DFT results

decomposition CH2OH* → CH2* + OH* on θ-CuAl2(101) with Al/Cu termination | optB88-vdW//rev-vdW-DF2 (remark: not checked against measurements) | reaction energy for separately adsorbed reactants and products: -1.14 eV
dissociation step H2(a) → 2 H(a) over Ir(211) with a Cp ligand density of 2.2 nm⁻², cell cross-section 1.82 nm^2 | rev-vdW-DF2 (remark: not checked against measurements; it may split as it lands) | reaction energy for separately adsorbed reactants and products: -1.04 eV
loss of one H atom from adsorbed BHBr2 to the Mo(111) surface, leaving BBr2* and H* | r²SCAN+rVV10//rev-vdW-DF2 (remark: not checked against measurements) | reaction energy for separately adsorbed reactants and products: 0.41 eV
dissociation of adsorbed Al(C2H5)I2 into adsorbed AlI2 and C2H5 on the Al-terminated (110) surface of D0₂₃ ZrAl3 | optB88-vdW//rev-vdW-DF2 (remark: this method puts whole depositions too far uphill) | reaction energy for separately adsorbed reactants and products: 0.12 eV
the reaction CHCCH(O)CHCCH* + O* → CHCCHCH(O)CC* + OH* on Rh(100) | r²SCAN+rVV10//rev-vdW-DF2 (remark: not checked against measurements) | reaction energy for separately adsorbed reactants and products: 0.16 eV
the reaction Ni(CH2CHCH2)2* + H* → Ni(CH2CHCH2)* + CH3CHCH2* on Al-terminated NiAl(100) | optB88-vdW//rev-vdW-DF2 (remark: this method puts whole depositions too far uphill) | reaction energy for separately adsorbed reactants and products: -0.80 eV
the reaction Al(CH3CH(CH2)CH3)* + H* → Al* + CH3CH(CH3)CH3* on Al-terminated Ni2Al3(10-11) | r²SCAN+rVV10//rev-vdW-DF2 (remark: this method puts whole depositions too far uphill) | reaction energy for separately adsorbed reactants and products: 0.23 eV
elementary step AlH(CH3)* → Al(CH3)* + H* on the Al/Cu-terminated η2-CuAl(001) surface, with cell axes ordered b < c < a | optB88-vdW//rev-vdW-DF2 (remark: this method puts whole depositions too far uphill) | reaction energy for separately adsorbed reactants and products: 0.30 eV
*CH3OH → *CH2OH + *H on PF3*-precovered Ru(0001), 2.9 PF3* nm⁻², cell cross-section 1.02 nm^2 | RPBE//rev-vdW-DF2 (remark: not checked against measurements) | reaction energy for separately adsorbed reactants and products: 0.23 eV
CHCOH(a) → CHCO(a) + H(a) on RuAl(110)-Al/Ru | optB88-vdW//rev-vdW-DF2 (remark: not checked against measurements) | reaction energy for separately adsorbed reactants and products: -0.39 eV